BaSrCa2S8 (space group P422); SCAN; hole mass (harmonic mean over directions) 0.506 m_e